First-principles data

| Crystal | Symmetry | Case | Method | Result | observed |
|---|---|---|---|---|---|
| rhombohedral GaInO3 | R3c | +1% (10-10) biaxial strain | DFT (PBEsol) | computed E_gap 1.58 eV | unstrained GaInO3 (β-Ga2O3 type, C2/m): band gap 3.3 eV (approximate) |
| trigonal Al2AsSb | P3m1 | - | DFT-LDA | heat of formation -0.26 eV/atom | - |